| Compound | Symmetry | Case | Method | Mean F 1s binding energy with a core hole, less its reference crystal's [eV] | Mean F 1s core-level shift due to screening [eV] |
|---|---|---|---|---|---|
| LiAlF₄ | P2₁/c | element: F | r2SCAN meta-GGA | 1.01 | 0.17 |